Compound & Symmetry & Functional & Compression modulus [GPa] \\
\hline
OsY2 & I4/mcm, no. 140 & DFT-r2SCAN & 87 \\